We ran r2SCAN+D3(BJ) on Pt₂SnSTe₄Se (Cm, no. 8) and found that its volume is 26 Å³/atom.